Computed values

TiRu<sub>4</sub> (I4/m) by r2SCAN -> E<sub>form</sub> -0.13 eV per atom
Mo2Sn3Sb (Fmm2) by PET-OMat-S (machine-learned potential) -> E<sub>form</sub> 0.02 eV per atom